Pt_i in Ge (germanium) (in the lowest form on its migration path) was studied in r²SCAN (remark: this method missed its lab check), where its relaxation volume in charge state 0 equals 17.7 Å3. Ta2Se (space group P4/nmm) (r2SCAN structure) was studied in r²SCAN+SOC + Boltzmann transport with a constant mean free path (remark: the same calculation in r2SCAN missed its lab check; without dispersion, so weakly bound layers or chains may lie too far apart; the mean Hall coefficient's sign depends on the scattering that is assumed; so anisotropic that a polycrystal's value can lie far from the mean), where its ordinary low-field Hall coefficient R_H for B ∥ a at 295 K (negative for electrons) equals -17.1 ×10⁻¹⁰ m³/C, its low-field ordinary Hall coeff. (295 K, B ∥ c, n-type negative) equals 6.95 ×10⁻¹⁰ m³/C and its low-field ordinary Hall constant at 295 K, averaged over field directions (positive if hole-like) equals -9.06 ×10⁻¹⁰ m³/C. Within scalar-relativistic r²SCAN, an isolated Be⁰–Xe⁰ atom pair (lowest electronic state found, the interaction energy over the bare nuclei's repulsion) (remark: not checked against measurements) is found to have a screening function Φ(R = 0.9 Å) of 0.0247, a screening function Φ(R = 1 Å) of 0.0193, a screening function Φ(R = 1.1 Å) of 0.0151, a screening function Φ(R = 1.2 Å) of 0.0117, a screening function Φ(R = 1.3 Å) of 0.00901 and a screening function Φ(R = 1.4 Å) of 0.00689. Within transition-state theory on optB88-vdW//r²SCAN+rVV10, the reaction HfCl4 → HfCl3* + Cl* at a full inhibitor layer of aniline (bound by aniline → C6H6N* + ½ H2; 1.9 per nm²), less one molecule per cell, on bare (0001) face of ruthenium (1.57 nm² cell, gas at 10 Pa) (remark: not checked against measurements; the product can fall back, so it assumes a further step that takes 1 s; with estimated vibrations) is found to have a log10(net TOF / s⁻¹) at 150 °C, without competing reactions of -5.1, a log10(net TOF / s⁻¹) at 250 °C, without competing reactions of -4.0 and a log10(net TOF / s⁻¹) at 350 °C, without competing reactions of -3.3. Au_Si in beta-silicon nitride (charge -2, spin 1/2, about C1 symmetry, nucleus: Si with 4 N at 1.65 to 1.75 Å, 3.17 Å from the atom with the most spin) was studied in DD-PBE0 on HSE06 geometries, where its local spin population from Voronoi analysis equals 0.006 electrons. Within GGA-PBEsol, interstitial vanadium in Si (silicon) (charge +2, 3 unpaired electrons) is found to have an on-site IFC of V (isotropic) of 9.8 eV/Å². the gas-phase ion-pair formation e⁻ + GaF2Br → GaFBr⁺ + F⁻ + e⁻ was studied in r²SCAN-D4//ωB97X-D3(BJ) (remark: not checked against measurements), where its thermodynamic threshold (T = 0 K) equals 10.32 eV. RhF5 adsorbed on Rh(111) was studied in r²SCAN+rVV10//rev-vdW-DF2 (remark: the same calculation in rev-vdW-DF2 missed its lab check on binding energies; the slab's lower magnetic state isn't used), where its harmonic free energy of adsorption at 10 Pa and 200 °C equals -4.10 eV, its harmonic free energy of adsorption at 10 Pa and 300 °C equals -3.82 eV and its harmonic free energy of adsorption at 10 Pa and 400 °C equals -3.53 eV. A Ga atom (bonded to 4 O; 3.39 Å from the defect) at an O vacancy holding one H (charge -1; as H on metal; the missing O was bonded to 2 In and 1 Ga; nearest metals In at 2.0 Å, In at 2.0 Å, In at 3.4 Å, In at 3.4 Å and In at 3.5 Å) in amorphous In-Ga-O with In:Ga = 3:1 was studied in r²SCAN (remark: not checked against measurements; a learned potential made the glass; metals trap two of the electrons, and in HSE06 such forms are almost never as stable as charge +1; without the cell's charged background, about 0.2 eV higher per unit of positive charge; with the core hole its sign may differ), where its initial-state contribution to the Ga 1s binding energy shift from the average over Ga atoms in the defect-free film equals -0.36 eV and its initial-state gallium 1s core-electron binding energy minus that of the same atom without the defect equals -0.28 eV. CH2CHC(O)CHCHCCH adsorbed on Mo(110) was studied in detailed balance with unit sticking on rev-vdW-DF2 (remark: this method missed its lab check on binding energies), where its lg(k_des/s⁻¹) at T = 200 °C equals -56.4, its lg(k_des/s⁻¹) at T = 300 °C equals -42.7 and its lg(k_des/s⁻¹) at T = 400 °C equals -33.2. As_Al in α-alumina (space group R-3c) (charge -3, spin 1/2, about C1 symmetry, nucleus: As with 2 O at 1.99 to 2.01 Å, part of the defect and with the most spin) was studied in DD-PBE0 on HSE06 geometries (remark: this charge is never the stable one; the sign means little, as η is near 1), where its ⁷⁵As NQCC equals -455 MHz. Within r²SCAN, the Cu-F pair (Cu on Al's site and F off-centre on a vacant Al site) in Al (space group Fm-3m) (108-site supercell) (remark: not checked against measurements; may include binding to the vacancy beside F; may not be converged with the k-mesh; only an order of magnitude, with no vibrational entropy) is found to have a log₁₀ K_eq for the pairing reaction X + Y ⇌ XY at 100 °C (dilute limit, concentrations normalized per host atom) of 2.2 and a log₁₀ K_eq for the pairing reaction X + Y ⇌ XY at 400 °C (dilute limit, concentrations normalized per host atom) of 1.7. Within r²SCAN, Cu (copper) (space group Fm-3m) (in uniaxial strain normal to (100), lateral lattice held) (remark: past the first instability in r2SCAN) is found to have an interatomic distance for the most elongated Cu–Cu neighbor pair under 18% tensile strain of 2.763 Å, an interatomic distance for the most elongated Cu–Cu neighbor pair under 21% tensile strain of 2.805 Å, an interatomic distance for the most elongated Cu–Cu neighbor pair under 21.8% tensile strain of 2.815 Å, an interatomic distance for the most elongated Cu–Cu neighbor pair under 22.5% tensile strain of 2.825 Å, an interatomic distance for the most elongated Cu–Cu neighbor pair under 24% tensile strain of 2.846 Å and an interatomic distance for the most elongated Cu–Cu neighbor pair under 27% tensile strain of 2.888 Å. the gas-phase reaction SiI3OC(CH3)(CHC(CH3)(O)) → CH3CCC(CH3)O + SiI3OH was studied in ωB97M-V//PBE0-D3(BJ) (remark: not checked against measurements), where its heat of reaction, ΔH, at 298 K equals 149.2 kJ mol⁻¹. An O vacancy (charge +2; 0.8 Å into the amorphous Al2O3 from the interface at the Ga face (0001) of GaN; nearest its centre are O at 1.5 Å, Al at 1.8 Å and O at 1.9 Å) in a stack of Al2O3 on GaN(0001) was studied in PBEsol on HSE06 geometries (remark: atoms' shifts narrowly missed their lab check; one small model of the interface; the glass has partly ordered; includes a wider rearrangement of the stack), where its defect-induced initial-state Al 2p CLS of a single atom at 3.3 Å from the centre of the defect equals 0.24 eV, its defect-induced initial-state N 1s CLS of a single atom at 3.3 Å from the centre of the defect equals 0.75 eV, its defect-induced initial-state Al 2p CLS of a single atom at 3.4 Å from the centre of the defect equals 0.89 eV, its defect-induced Ga 2p BE shift without final-state effects (one atom 3.5 Å from the defect center, lower signed value of the 2 site types there) equals 0.73 eV and its defect-induced chemical shift of the gallium 2p binding energy (initial state, one atom, higher-valued of 2 environments at 3.5 Å from the defect centre) equals 0.84 eV. HfGa2 (space group I41/amd) (r2SCAN structure) was studied in r²SCAN + Boltzmann transport with a constant mean free path (remark: not checked against measurements), where its three-axis-averaged transverse orbital Δρ/ρ(0) at Bℓ = 100 T nm (ℓ the mean free path) equals 3.2 %, its three-axis-averaged transverse orbital Δρ/ρ(0) at Bℓ = 1000 T nm (ℓ the mean free path) equals 58 %, its relative resistivity change from orbital motion in a longitudinal magnetic field, averaged over three axes at Bℓ = 100 T nm equals 1.4 % and its relative resistivity change from orbital motion in a longitudinal magnetic field, averaged over three axes at Bℓ = 1000 T nm equals 25 %. the abstraction reaction SiH2I2 + H → SiH2I + HI in the gas phase was studied in ωB97X-D3(BJ), where its H-I distance (new bond, second product) equals 1.61 Å and its Mayer bond order between the newly bonded H and I atoms in the second product equals 0.99. Within r²SCAN+rVV10, the band of the O-H stretch of hydrogen-bonded OH bonded to Al (one mode per cell) on AlN(0001) with three OH and one H2O per four surface Al atoms (one adsorbate on each) (1.0 nm² cell) (remark: the slab has an unscreened polarization field) is found to have an average length of the bonds undergoing the stretching vibration of 0.970 Å and a HB length (H...O) of 2.18 Å. an isolated Br⁰–Kr⁰ atom pair (lowest electronic state found, relative to the separate atoms) was studied in scalar-relativistic ωB97M-V (remark: not checked against measurements), where its interaction potential at an internuclear distance of 2.2 Å equals 2.288 eV, its interaction potential at an internuclear distance of 2.4 Å equals 1.037 eV, its interaction potential at an internuclear distance of 2.6 Å equals 0.435 eV, its interaction potential at an internuclear distance of 2.8 Å equals 0.155 eV and its interaction potential at an internuclear distance of 3 Å equals 0.031 eV. An In atom (bonded to 5 O; 3.96 Å from the defect) at an O vacancy holding one H (charge +1; as H on metal; the missing O was bonded to 2 In and 1 Ga; nearest metals Ga at 1.6 Å, In at 2.2 Å, In at 2.6 Å, In at 3.2 Å and In at 3.6 Å) in amorphous oxide with a metal composition of In:Ga:Zn = 3:1:1 was studied in HSE06 on r²SCAN geometries (remark: such values missed their lab check, which had only other elements; a learned potential made the glass), where its C_Q(¹¹⁵In) equals 324 MHz. Within HSE06-D3(BJ)//r²SCAN+rVV10, the reaction CH3(g) + H* → CH4(g) (abstraction by a radical) at a surface Si atom on H-covered 4H-SiC(11-20) (1.07 nm² cell) (remark: r2SCAN+rVV10 missed its lab check on barriers) is found to have an activation energy from the adsorbed state of 0.18 eV, an apparent barrier referenced to separated reactants of 0.01 eV, a reverse reaction barrier relative to the adsorbed product state of 0.99 eV and an overall barrier height, largest energy difference between any state and a later, higher one, counting desorption of 0.18 eV. Within LAK + Boltzmann transport, Si-terminated fluorite NiSi2(111) with a flat, clean surface (cut with its top layer 0.78 Å above the next (Ni) layer, primitive surface cell) (remark: the same calculation in r2SCAN missed its lab check on pure metals) is found to have a 1 - p (0 for a specular surface) of 0.506, a thickness-normalised excess resistivity Δρ·d for one surface of a thick film of 15.86 μΩ cm nm, a diffuse fraction (1 − p) for the unrelaxed atomic positions, 0 for mirror-like reflection of 0.508 and a Δρ·d per surface, thick-film limit, p = 0 of 31.33 μΩ cm nm. A C atom (bonded to 3 H and C; 2.3 Å above the adsorbate-free surface's top heavy atom) of intact adsorbed GaEt3 on α-cristobalite SiO2(101) with 4.9 single silanols per nm² (coverage 0.61 per nm²) was studied in PBEsol ΔSCF on r²SCAN+rVV10 geometries (remark: its lab check passed, but had no case like this), where its C 1s XPS binding energy referred to the vacuum level of the surface before adsorption and calibrated to a single measured peak equals 289.99 eV. the gas-phase ion-pair formation e⁻ + Al(MeCp)Me2 → Al(MeCp)Me⁺ + CH3⁻ + e⁻ was studied in B2GP-PLYP-D3(BJ)//ωB97X-D3(BJ) (remark: not checked against measurements), where its thermodynamic threshold (T = 0 K) equals 8.18 eV.